## tetragonal beryllium zinc telluride (BeZn$_{3}$Te$_{4}$) in P$\bar{4}$m2, no. 115, under biaxial strain of +1.2% in the (100) plane
DFT (r2SCAN) results
static relative permittivity: 10

## orthorhombic beryllium carbide (Be$_{2}$C$_{3}$) in Pnnm, no. 58, +3.6% axial strain along [010] at fixed cross-section
DFT (r2SCAN) results
static relative permittivity: 14

## orthorhombic magnesium cadmium zinc telluride (Mg$_{2}$CdZnTe$_{4}$) in Pmm2, no. 25
r2SCAN+D3(BJ)-ATM results
static relative permittivity: 9

## tetragonal Ag$_{2}$AuTlTiSe$_{4}$ in P$\bar{4}$2m, no. 111
DFT (PBEsol) results
static relative permittivity: 10